1. tetragonal MgY2 [P4/mmm], La_Y (13-fold site), 1-in-16 replacement: WC (remark: doubtful: it includes the strain energy of another functional's geometry) energy of substitution 0.0 eV
2. tetragonal Ta2AuAl [P4mm]: r2SCAN+SOC D(E) averaged from about 0.2 eV below to about 0.2 eV above EF 0.493 states/eV per atom, average electron speed at the Fermi level 4.007 10⁵ m/s
3. tetragonal ordered In0.2Al0.8P [I-4], (100)-oriented surface, film thickness 13.1 Å: HSE06 calculated bandgap energy 1.3 eV
4. trigonal Ba3SeTe2 [P-3m1]: r2SCAN orientationally averaged effective hole mass (harmonic average) 0.492 m0
5. monoclinic CuAgSn2Zn2Mn2Se8 [C2]: r2SCAN (remark: doubtful: it includes the strain energy of another functional's geometry) ΔHf -0.5 eV per atom
6. tetragonal Ga2AlNP2 [I-4m2]: r2SCAN mean atomic volume 17 Å^3/atom
7. hexagonal Y2Ir3Ga [P6_3/mmc], (10-10)-oriented surface, film thickness 9.5 Å: r2SCAN D(E) averaged from about 0.2 eV below to about 0.2 eV above EF 0.649 states/eV per atom
8. hexagonal HfZrCSb [P6_3mc], neutral V_Hf, 32-atom supercell, elemental reference states: PET-MAD-S 1.6 (machine-learned potential) defect formation enthalpy ΔHf 3.9 eV